Calculated properties

tetragonal InTe, bismuth on the indium site (Bi_In) (4-fold site), substitution level 1/16; DFT-r2SCAN (remark: doubtful); substitution energy: 1.2 eV
Mg3Ir2ZnSi2 (magnesium iridium zinc silicide) (space group P3m1), cadmium on the magnesium site (Cd_Mg) (next to 4 Ir, 4 Mg and 3 Si), substitution level 1/12; DFT-r2SCAN; cell parameter a: 4.135 Å; length of lattice vector c: 8.692 Å; average distance from the dopant site to its 11 nearest neighbors: 2.862 Å; volume change per atom: 0.377 %
ScHf3Pt2 intermetallic (space group Pmc2_1); DFT-HSE06; average DOS within approximately ±0.4 eV of the Fermi level: 0.383 states/eV per atom
Ga4AlP4As(100) (space group I-4m2), 7.8 Å thick; HSE12; electron affinity (EA): 3.8 eV
In6Ga2As4SbP3 (space group Fmm2); DFT-r2SCAN; harmonic mean of the directional hole effective masses: 0.087 m0; In3GaAs2Sb2–In3GaAs2P2 mixing energy (Pmm2 endmembers as reference): 5.103 meV/atom
Ba4SiGe(11-20) (space group R-3m), 11.1 Å thick; r²SCAN+D3(BJ)-ATM; specific surface energy: 0.6 J m⁻²
Ga4N2PAs (space group Cm); DFT (LDA); average DOS within approximately ±0.4 eV of the Fermi level: 0.101 states/eV per atom
BaSr3Pd intermetallic (space group I4mm), neutral barium interstitial (Ba_i), 25-atom host supercell; DFT-r2SCAN; average DOS within approximately ±0.4 eV of the Fermi level: 0.828 states/eV per atom
Pb3SSeTe (space group P3m1), neutral vacant tellurium site (Va_Te) (site 1 of 2), 36-atom host supercell; DFT-r2SCAN; mean radial displacement of the defect's first coordination shell (positive outward): -0.164 Å; largest displacement magnitude among host-lattice atoms: 0.407 Å
GeSi7 (space group R3m), neutral vacant silicon site (Va_Si) (site 7 of 14), germanium-rich, 48 atoms/cell; DFT (LDA) (remark: doubtful: it includes the strain energy of another functional's geometry); formation enthalpy: 3.1 eV
Ru2Co5Cu5 (space group P3m1); DFT-PBEsol; cell parameter a: 2.543 Å; length of lattice vector c: 24.42 Å
Ba2RuAlO6 (barium ruthenium aluminum oxide) (space group Fm-3m), neutral vacant barium site (Va_Ba), 30-atom host supercell, chemical potentials taken from the elemental phases; SOGGA (remark: not the ground state; doubtful: it includes the strain energy of another functional's geometry); formation enthalpy: 7.6 eV
B2 VRu (space group Pm-3m); rev-vdW-DF2; average DOS within approximately ±0.4 eV of the Fermi level: 1.623 states/eV per atom
Hf2SnSe6 (hafnium tin selenide) (space group C2/m), neutral vacant selenium site (Va_Se) (next to 3 Hf), 27-atom host supercell, chemical potentials taken from the elemental phases; PET-OMat-S+D3(BJ) (machine-learned potential); formation enthalpy: 2.4 eV
UAsSb (space group P4/nmm), neutral U vacancy, 24-atom cell; DFT-PBEsol; mean radial displacement of the defect's first coordination shell (positive outward): -0.036 Å; largest displacement magnitude among host-lattice atoms: 0.076 Å
Bi3TeSe3 (space group P2_1/m); DFT-r2SCAN; cell parameter a: 9.359 Å; b: 4.111 Å; length of lattice vector c: 12.01 Å